Calculated properties

formula  space group  method  remark  result
Fe (110) bonded to AlF₃ (011̄2)  -  r2SCAN+rVV10  -  separation between the metal and substrate slabs 1.82 Å
P63mc AlN(11-20) on F-43m AlP(110)  -  r2SCAN+rVV10 with HSE06 band edges  -  E_v(AlN) - E_v(AlP) -1.73 eV; E_c(AlN) - E_c(AlP) 1.65 eV
ZnO₂H₂ (101) (P2₁2₁2₁) covered by ZnO (101̄0) (P6₃mc)  -  r2SCAN+rVV10 with HSE06 band edges  -  E_v(ZnO) - E_v(ZnO₂H₂) 1.23 eV; E_c(ZnO) - E_c(ZnO₂H₂) -1.17 eV
film of ZrB₂ (112̄0) (P6/mmm) on Zr₂InN (101̄0) (P6₃/mmc)  -  r2SCAN+rVV10  -  work of separation 2.53 J m⁻²; minimum atom–atom distance between film and substrate 2.53 Å; Φ(ZrB₂) − Φ(Zr₂InN) 0.305 eV
film of KH (100) (Fm3̄m) on SrSe (100) (Fm3̄m)  -  r2SCAN+rVV10  -  work of separation 0.327 J m⁻²; minimum atom–atom distance between film and substrate 2.67 Å; interface dipole Δ -1.53 eV
Mg₂NSc₆  Fm3̄m  r2SCAN  -  W_ad on GaN(101̄0) (r2SCAN) 2.83 J m⁻²; r2SCAN interfacial energy with GaN(101̄0) 0.5 J m⁻²; W_adh/(2γ_film) on GaN(101̄0) calculated with r²SCAN 0.96
NbSi2 on InAs(001)  -  r2SCAN with HSE06 band edges  this method failed a lab check: a barrier's change between two contacts on one III–V crystal; this method failed a lab check: a barrier's change between two nitrides or other such compounds on Si or Ge  E_c − E_F at the interface -0.328 eV; E_F − E_v at the interface 0.577 eV
O₃ScY  R3̄  r2SCAN  -  K_0 165 GPa
LaSi2 on GaP(110)  -  r2SCAN  -  areal energy density of the interface 0.525 J m⁻²
TiO₂ (101) (I4₁/amd) covered by RbI (110) (Fm3̄m)  -  r2SCAN+rVV10 with HSE06 band edges  -  E_v(RbI) - E_v(TiO₂) 2.07 eV; E_c(RbI) - E_c(TiO₂) 3.09 eV
Fm-3m SrF2(111) on Fm-3m CsF(100)  -  r2SCAN+rVV10 with HSE06 band edges  -  E_v(SrF₂) - E_v(CsF) -0.986 eV; E_c(SrF₂) - E_c(CsF) 0.739 eV
CaWO₄ (001) (I4₁/a) covered by LiCl (100) (Fm3̄m)  -  r2SCAN+rVV10 with HSE06 band edges  -  E_v(LiCl) - E_v(CaWO₄) 0.600 eV; E_c(LiCl) - E_c(CaWO₄) 2.91 eV
Ga₂HgO₄  Fd3̄m  an estimate of the branch point (r2SCAN+rVV10)  -  branch-point energy relative to the valence band maximum 2.54 eV
film of SrO (100) (Fm3̄m) on HfO₂ (110) (Fm3̄m), coincidence cell 2  -  r2SCAN+rVV10  -  work of separation 1.06 J m⁻²; minimum atom–atom distance between film and substrate 2.09 Å; interface dipole Δ -1.74 eV
film of Ga₂O₃ (100) (C2/m) on TiO₂ (100) (P4₂/mnm)  -  r2SCAN+rVV10  -  work of separation 0.819 J m⁻²; minimum atom–atom distance between film and substrate 1.88 Å; interface dipole Δ -0.764 eV
film of CaS (100) (Fm3̄m) on Ca₂Si (001) (Pnma)  -  r2SCAN+rVV10  -  work of separation 0.778 J m⁻²; minimum atom–atom distance between film and substrate 2.80 Å; interface dipole Δ -0.299 eV
film of GaAs (110) (F4̄3m) on BaTiO₃ (112̄0) (R3m)  -  r2SCAN+rVV10  -  work of separation 1.15 J m⁻²; minimum atom–atom distance between film and substrate 1.97 Å; interface dipole Δ 1.70 eV
film of K (100) (Im3̄m) on ZrN (100) (Fm3̄m)  -  r2SCAN+rVV10  -  work of separation 0.339 J m⁻²; minimum atom–atom distance between film and substrate 3.13 Å; Φ(K) − Φ(ZrN) 0.131 eV
Ge (100) (Fd3̄m) covered by PbClF (001) (P4/nmm), coincidence cell 3  -  r2SCAN+rVV10 with HSE06 band edges  -  E_v(PbClF) - E_v(Ge) -3.48 eV; E_c(PbClF) - E_c(Ge) 0.138 eV
As₂Te₃ (201) (C2/m) covered by AlSb (110) (F4̄3m)  -  r2SCAN+rVV10 with HSE06 band edges  -  E_v(AlSb) - E_v(As₂Te₃) 0.343 eV; E_c(AlSb) - E_c(As₂Te₃) 1.23 eV
F-43m ZnS(110) on Pnma Sb2S3(100)  -  r2SCAN+rVV10 with HSE06 band edges  -  E_v(ZnS) - E_v(Sb₂S₃) -0.294 eV; E_c(ZnS) - E_c(Sb₂S₃) 1.33 eV
film of PbTiO₃ (100) (P4mm) on BaTiO₃ (112̄0) (R3m)  -  r2SCAN+rVV10  -  work of separation 1.28 J m⁻²; minimum atom–atom distance between film and substrate 1.90 Å; interface dipole Δ 0.516 eV
Li₂Mg₅S₆  P4₂/nmc  r2SCAN  -  ε_∞ (r2SCAN) 3.75
Ba₃V₂O₈ (011̄2) (R3̄m) covered by AlAs (110) (F4̄3m)  -  r2SCAN+rVV10 with HSE06 band edges  -  E_v(AlAs) - E_v(Ba₃V₂O₈) 3.69 eV; E_c(AlAs) - E_c(Ba₃V₂O₈) 0.325 eV